compound  space group  system  functional  remark  E$_{form}$ [eV]
Ta2NbCN2  Cm  neutral C vacancy (next to 6 Ta), 36-atom cell, from the pure elements  PET-OMAD-S (machine-learned potential)  -  2.13
trigonal Ir1 Sc1 Ti1  P31m  neutral vacant scandium site (Va$_{Sc}$), 27-atom cell, from the pure elements  GGA-PBEsol  -  3.51
rhombohedral Au1 Co1 La6 Rh2  R3  neutral vacant rhodium site (Va$_{Rh}$) (next to 1 Au and 6 La), 30-atom cell, from the pure elements  r²SCAN  -  1.71
trigonal Ge6 Pb1 Si5  P3m1  neutral vacant germanium site (Va$_{Ge}$) (site 2 of 6), 36-atom cell, from the pure elements  HSE  doubtful: it includes the strain energy of another functional's geometry  -0.17
tetragonal Ag1 Al6 Ca1  P4/mmm  neutral vacant calcium site (Va$_{Ca}$), 32-atom cell, from the pure elements  r²SCAN  -  2.67
monoclinic Co1 O2 Se2 Sr2 Zn1  Cm  neutral vacant selenium site (Va$_{Se}$) (next to 3 Co), 32-atom cell, from the pure elements  HSE  doubtful: it includes the strain energy of another functional's geometry  4.69
orthorhombic Al1 O4 P1  Cmcm  neutral vacant phosphorus site (Va$_{P}$), 48-atom cell, from the pure elements  SevenNet-l3i5+D3(BJ) (machine-learned potential)  -  14.87
hexagonal C1 N1 Nb1 Ta1  P6$_{3}$mc  neutral niobium antisite on the tantalum site (Nb$_{Ta}$), 32-atom cell, from the pure elements  r²SCAN  -  -0.01
triclinic Al1 Ga5 P2 Sb4  P1  neutral vacant gallium site (Va$_{Ga}$) (site 3 of 3), 24-atom cell, from the pure elements  HSE  doubtful: it includes the strain energy of another functional's geometry  3.21
orthorhombic Al1 Ca1 In1 S4  Cmcm  neutral hydrogen interstitial (H$_{i}$), 28-atom cell, from the pure elements  GGA-PBEsol  -  0.82
trigonal Bi2 In2 Se5  P-3m1  neutral vacant selenium site (Va$_{Se}$) (next to 3 Bi), 36-atom cell, from the pure elements  vdW-DF3-opt1  -  1.40
orthorhombic C1 Hf3 N5 Zr3  Pmm2  neutral vacant nitrogen site (Va$_{N}$) (site 4 of 5), 24-atom cell, from the pure elements  r2SCAN+rVV10  doubtful: it includes the strain energy of another functional's geometry  3.96